Simulation summary

Crystal & Space group & Functional & Computed lowest direct bandgap [eV] \\
\hline
Ta$_{2}$HfMg$_{3}$La$_{4}$Ba$_{2}$O$_{18}$ & P2$_{1}$/c & DFT-HSE06 & 5.78 \\